Computed values

Task: estimate the hybrid DFT (HSE06) result for a (11-20)-oriented NiAs-type MgTe surface (P63/mmc) (10.5 Å thin film).
Answer: mean distance to the nearest neighbour 2.855 Å, distance between the film's outermost nuclei 8.918 Å and shortest distance between two atoms 2.810 Å

Task: estimate the DFT (r2SCAN) result for a (001)-oriented TiRh surface (Cmcm) (8.5 Å thin film).
Answer: mean distance to the nearest neighbour 2.534 Å, distance between the film's outermost nuclei 6.527 Å and shortest distance between two atoms 2.473 Å

Q: What does DFT-PBEsol give for a (100) film of YNi2Zn4 (about 10 Å thick, orientation given in the ordered crystal's axes, with magnesium in place of the outermost zinc)?
A: The mean distance to the nearest neighbour is 2.523 Å, the height between the outermost atoms is 9.393 Å and the distance from a replaced site to the nearest atom of the rest of the film is 2.659 Å.

Task: estimate the DFT (r2SCAN) result for a (100)-oriented InGa2As2Sb surface (Imm2) (4.2 Å thin film).
Answer: mean distance to the nearest neighbour 2.478 Å, distance between the film's outermost nuclei 3.005 Å and shortest distance between two atoms 2.397 Å

Q: What does DFT (r2SCAN) give for the (0001) surface of PdCu3Ga3 (P63/m) (6.3 Å film)?
A: The mean distance to the nearest neighbour is 2.566 Å, the distance between the film's outermost nuclei is 4.512 Å and the shortest distance between two atoms is 2.549 Å.

Q: What does DFT (r2SCAN) give for a (10-10)-oriented Ca2Cu3 surface (P-3m1) (10.6 Å thin film)?
A: The mean distance to the nearest neighbour is 2.573 Å, the distance between the film's outermost nuclei is 9.291 Å and the shortest distance between two atoms is 2.392 Å.

Task: estimate the rVV10 result for a sheet of In2SiS3 (P-1) (number of layers: 3).
Answer: mean distance to the nearest neighbour 2.399 Å, height between the outermost atoms 16.08 Å and mean spacing of the layers 5.901 Å

Task: estimate the DFT-PBEsol result for a (110)-oriented Sr2Si surface (Pnma) (8.6 Å thin film).
Answer: mean distance to the nearest neighbour 3.077 Å, distance between the film's outermost nuclei 7.334 Å and shortest distance between two atoms 3.011 Å

Task: estimate the hybrid DFT (HSE06) result for a (001)-oriented CaZnO2 surface (Pnma) (16.0 Å thin film).
Answer: mean distance to the nearest neighbour 2.025 Å, distance between the film's outermost nuclei 15.54 Å and shortest distance between two atoms 1.853 Å

Task: estimate the DFT (r2SCAN) result for a (001)-oriented MnP-type RhSb surface (15.8 Å thin film).
Answer: mean distance to the nearest neighbour 2.596 Å, distance between the film's outermost nuclei 15.00 Å and shortest distance between two atoms 2.554 Å

Task: estimate the DFT (r2SCAN) result for a (001)-oriented Au3In2Bi2 surface (C2/m) (11.5 Å thin film).
Answer: mean distance to the nearest neighbour 2.820 Å, distance between the film's outermost nuclei 9.951 Å and shortest distance between two atoms 2.781 Å

Task: estimate the DFT (r2SCAN) result for a (110)-oriented AgAuSn surface (F-43m) (11.3 Å thin film).
Answer: mean distance to the nearest neighbour 2.756 Å, distance between the film's outermost nuclei 9.537 Å and shortest distance between two atoms 2.717 Å

Task: estimate the DFT (r2SCAN) result for a (100)-oriented Zr2Sn surface (Pnma) (8.9 Å thin film).
Answer: mean distance to the nearest neighbour 2.966 Å, distance between the film's outermost nuclei 7.388 Å and shortest distance between two atoms 2.929 Å

Task: estimate the DFT (r2SCAN) result for a (100)-oriented Ti3Sb surface (I4/mcm) (10.4 Å thin film).
Answer: mean distance to the nearest neighbour 2.674 Å, distance between the film's outermost nuclei 9.015 Å and shortest distance between two atoms 2.531 Å

Task: estimate the DFT (r2SCAN) result for a (110)-oriented CuIn3 surface (P21/m) (10.6 Å thin film).
Answer: mean distance to the nearest neighbour 2.718 Å, distance between the film's outermost nuclei 10.03 Å and shortest distance between two atoms 2.632 Å

Task: estimate the DFT-PBEsol result for a (11-20) film of Mg2YAs2 (about 11 Å thick (on the ordered crystal's own axes), with Al for the outermost Mg).
Answer: mean distance to the nearest neighbour 2.678 Å, height between the outermost atoms 9.239 Å and distance from a replaced site to the nearest atom of the rest of the film 2.703 Å